Calculated properties

Crystal & System & Method & Remark & Result \\
\hline
sulfur-doped 3C-SiC (F-43m) with [S_Si] = 7.6×10²⁰ cm⁻³ (1.56% of that sublattice) & periodic impurity array (q = 0), undoped r2SCAN latt. params., site sym. -43m, w/o SOC & LAK on r2SCAN geometries & the same calculation in HSE06 missed its lab check; another form is close in energy, and other methods may prefer it & ε_F − ε_v 2.582 eV; electron optical mass 0.406 m0; unscreened Drude plasma energy 2.27 eV \\
Al-doped ZnTe (F-43m, 6.25% of Zn sites substituted, 1.1×10²¹ cm⁻³) & ordered neutral dopants, r2SCAN+rVV10 lattice parameters of the pristine host, spin-orbit coupling neglected & LAK on r2SCAN geometries & the same calculation in HSE06 missed its lab check; the sampled k-points may miss some valleys & ε_F − ε_v 2.644 eV; doping-induced increase in optical bandgap 0.574 eV; electron optical mass 0.293 m0; unscreened Drude plasma energy 2.29 eV \\
wurtzite CdS (P63mc) with In on 1.39% of the Cd sites (2.8×10²⁰ cm⁻³) & periodic array of neutral dopants, at the undoped r2SCAN+rVV10 lattice, no spin-orbit coupling & TASK on r2SCAN geometries & the same calculation in HSE06 missed its lab check & ε_F − ε_v 3.240 eV; doping-induced increase in optical bandgap 0.547 eV; electron optical mass 0.373 m0; unscreened Drude plasma energy 1.01 eV \\
cubic SrTiO3 (Pm-3m) with Y on 3.7% of the Sr sites (6.2×10²⁰ cm⁻³) & periodic array of neutral dopants, at the undoped r2SCAN lattice, no spin-orbit coupling & TASK on r2SCAN geometries & the same calculation in HSE06 missed its lab check; forms that distort the whole host were lower & ε_F − ε_v 2.882 eV; electron optical mass 0.756 m0; unscreened Drude plasma energy 1.06 eV \\
Sn-doped BAs (F-43m, 3.12% of B sites substituted, 1.1×10²¹ cm⁻³) & neutral dopants on a regular lattice, r2SCAN cell of the dopant-free crystal, SOC off & TASK on r2SCAN geometries & the same calculation in HSE06 missed its lab check & ε_F − ε_v 1.723 eV; electron optical mass 0.362 m0; unscreened Drude plasma energy 2.09 eV \\
c-BN:Sn (F-43m) with Sn_B on 6.25% of B sites, 5.3×10²¹ cm⁻³ & neutral dopants on a regular lattice, r2SCAN cell of the dopant-free crystal, SOC off & LAK on r2SCAN geometries & the same calculation in HSE06 missed its lab check; the Fermi level is uncertain & ε_F − ε_v 6.010 eV \\